Task: estimate the DFT-r2SCAN result for Ac2Pd5Ag [I4/mmm].
Answer: calculated E_gap 0.00 eV

Task: estimate the Boltzmann equation in PET-MAD, on a structure that the potential relaxed and DFT didn't result for Bi1 Mg2 Na1 Te1 [P3m1] (temperature: 300).
Answer: ratio of coherences' conductivity κ_C to total lattice thermal conductivity at 300 K (Boltzmann equation, machine-learned force field) 4 %, four-phonon scattering fraction for heat-carrying phonons at 300 K (BTE, MLIP) 15 % and κ-weighted median phonon MFP (MLIP, BTE, 300 K) 19.7 nm

Task: estimate the DFT-PBEsol result for B2 Pr1 Rh3 [P6/mmm] (remark: 4f moments left out).
Answer: net magnetic moment μ 0.00 μB per atom

Task: estimate the DFT-HSE06 result for Ca2 Cl7 Li3 [P-1].
Answer: calculated smallest valence-to-conduction band separation at the same k-point 7.21 eV

Task: estimate the DFT-r2SCAN result for F2 I1 Tl3 [P-3m1].
Answer: net magnetic moment μ 0.00 μB per atom

Q: What does DFT-r2SCAN give for Al1 Pd4 Tm1 [I4/mmm]?
A: The atomic volume is 15.8 Å³/atom.

Task: estimate the DFT-HSE06 result for O8 Th1 W2 [I-4].
Answer: calculated smallest valence-to-conduction band separation at the same k-point 5.40 eV

Task: estimate the DFT-r2SCAN result for Cu1 Pt2 Zn1 [Fm-3m].
Answer: atomic volume 13.7 Å³/atom

Q: What does DFT-r2SCAN give for LiBa(CO3)F [P-6]?
A: The E_form is -2.61 eV atom⁻¹.

Task: estimate the a calculation of effective masses (r²SCAN on HSE06+D3's structure, without spin-orbit coupling) result for Mo2 Te6 W1 [P-6m2].
Answer: smallest principal effective mass of holes 0.51 m₀, energy separation to the next band at the valence band maximum 0.13 eV, closest approach in energy of the next band to the lowest conduction band in the vicinity of the CBM 0.09 eV and smallest energy separation to the next band among states near the valence band maximum 0.09 eV

Task: estimate the DD-r²SCANH result for Li6 O9 Si2 Ti1 [Cmc21].
Answer: calculated E_gap 7.62 eV

Task: estimate the DFT-r2SCAN result for As2 Cd2 Cs1 [I4/mmm].
Answer: rms group velocity of electrons at the Fermi energy 4.08 10⁵ m/s and plasma frequency anisotropy ω_p,mid/ω_p,min 1.7

Q: What does r²SCAN+rVV10 give for N1 Ni1 Sr1 [P42/mmc]?
A: The atomic volume is 16.4 Å³/atom.

Task: estimate the linear response in PBEsol result for anatase IrO2.
Answer: electron-phonon coupling constant λ 0.37

Task: estimate the r²SCAN+rVV10 result for Tl2MgCl2F2 [I4/mmm].
Answer: net magnetic moment μ 0.00 μB per atom

Q: What does r²SCAN with independent particles and HSE06's gap, at 589 nm give for YAgS2 [I41md]?
A: The double refraction at 589 nm (if that is longer than the direct-gap wavelength) is 0.119 and the refractive index at 589 nm (for photon energies below the direct gap) is 2.72.

Task: estimate the DFT-PBEsol result for Au2Zn2Sb [I4/mmm] (wavelength: 633, thickness: 10).
Answer: CIE 1976 colour parameter b* 2, CIELAB chroma 2, solar absorptance of a flat surface 28 %, light transmittance τ_v of a layer of thickness 10 nm under daylight illumination 18 %, hyperbolic bandwidth 0.00 eV and polarization-dependent reflectance difference (633 nm) 15 points

Task: estimate the isotropic Eliashberg theory in r²SCAN result for As1 Zr1 [Fm-3m].
Answer: r2SCAN superconducting transition temperature from isotropic Eliashberg theory 7.1 K

Q: What does DFT-r2SCAN give for B4 Hf4 Sn3 [R3m]?
A: The theoretical density is 10.73 g/cm^3, the E_compound − E_competing phases is 47 meV per atom, the cohesion energy is 6.14 eV atom⁻¹ and the density of states at the Fermi level is 0.16 per eV per atom.

Q: What does DFT-r2SCAN give for Ca1 Mg1 N4 Si2 [I-4]?
A: The net magnetic moment μ is 0.00 μB per atom.

Task: estimate the DFT-HSE06 result for antiperovskite Ca3SbN.
Answer: net magnetic moment μ 0.00 μB per atom

Q: What does DFT-r2SCAN give for Cu2 Hf1 S5 Sr2 [C2/m]?
A: The net magnetic moment μ is 0.00 μB per atom.

Q: What does DFT-r2SCAN give for Cu3 Ga2 Li1 [P-3m1]?
A: The theoretical density is 7.34 g/cm^3, the cohesion energy is 3.32 eV atom⁻¹ and the density of states at the Fermi level is 0.204 per eV per atom.

Q: What does DFT-HSE06 give for half-Heusler TiIrAs [F-43m]?
A: The calculated E_gap is 1.55 eV.

Q: What does r²SCAN+rVV10 give for Ir1 Na1 S2 [P63/mmc]?
A: The static dielectric constant is 10.9.

Q: What does r²SCAN+rVV10 give for N3 Nb1 Y1 Zr1 [P3m1]?
A: The theoretical density is 7.17 g/cm^3, the E_compound − E_competing phases is 73 meV per atom, the cohesion energy is 7.02 eV atom⁻¹ and the density of states at the Fermi level is 0.30 per eV per atom.

Task: estimate the DFT-HSE06 result for P1 Rb1 Se2 [Imm2].
Answer: atomic volume 43.5 Å³/atom

Q: What does r²SCAN+rVV10 give for Cd1 Ga1 S1 Sb1 [R3m]?
A: The static dielectric constant is 12.2.

Q: What does isotropic Eliashberg theory in PBEsol give for Lu4RuOs [P4/mmm]?
A: The superconducting transition temperature from isotropic Eliashberg theory is 0.0 K.

Q: What does DFT-r2SCAN give for N1 Pb1 Sc3 [Pm-3m]?
A: The r2SCAN resistivity of a square wire of width 8 nm at 300 K is 56.4 μΩ-cm.

Q: What does Boltzmann equation in PET-OMat, on a structure that the potential relaxed and DFT didn't give for PbMg(CO3)2 [R-3] (temperature: 300)?
A: The mean phonon thermal conductivity κ_ph at 300 K from the Peierls-Boltzmann equation with a learned interatomic potential is 1.94 W/(m·K), the κ_L along the highest-κ_L direction (BTE, MLIP, 300 K) is 1.94 W/(m·K), the lowest principal lattice thermal conductivity (LTC) at 300 K from a phonon BTE calculation with a machine learning potential (MLP) is 1.93 W/(m·K), the ratio of κ_L along the most conductive direction to that along the least conductive at 300 K (Boltzmann transport, ML interatomic potential) is 1.01, the κ_L,avg (300 K, isotopically pure, BTE, MLIP) is 1.94 W/(m·K) and the phonon ⟨Γ/ω⟩ at 300 K (MLIP, BTE) is 4.3 %.

Task: estimate the PBEsol with the coupling to phonons result for Al1 Ca2 Ga1 Si2 [Imm2].
Answer: Sommerfeld coefficient 12.74 mJ/(mol K²)